{"compound": "tetragonal LaAu2GaAl intermetallic", "space_group": "P4/nmm", "method": "r2SCAN meta-GGA", "unscreened plasma energy of free electrons [eV]": 4.88, "least unscreened plasma energy over polarisations [eV]": 3.24, "lowest plasmon [eV]": 11.86, "plasmonic quality −ε1/ε2 at 633 nm": 0.39, "sunlight absorbed by an opaque piece [%]": 37, "daylight through a 10 nm film [%]": 30}
{"compound": "rhombohedral CaZrAs2 (calcium zirconium arsenide)", "space_group": "R-3m", "method": "r2SCAN meta-GGA", "unscreened plasma energy of free electrons [eV]": 2.13, "least unscreened plasma energy over polarisations [eV]": 1.83, "lowest plasmon [eV]": 16.63, "sunlight absorbed by an opaque piece [%]": 58, "daylight through a 10 nm film [%]": 46, "width of hyperbolic range [eV]": 0.00}